Calculated properties

Task: estimate the PET-MAD-S 1.6 (machine-learned potential) result for a 2D sheet of CdBr2 (cadmium dibromide).
Answer: mean 2D Young's modulus 26.02 N/m

Q: What does MACE-MPA-0 (machine-learned potential) give for a 2D sheet of SnZrTeS3 (remark: doubtful: differences from other cells or methods may come from unequal k-meshes, smearings or other settings)?
A: The mean 2D Young's modulus is 44.87 N/m.